compound & space group & system & method & QTAIM atomic charge of Y in the ground state [e] \\
\hline
hexagonal La2O3 & P-3m1 & Si on La's site next to Y on La's site, charge +1, atom: Y with 6 O at 2.23 to 2.48 Å, part of the defect & DFT (r2SCAN) & 2.20 \\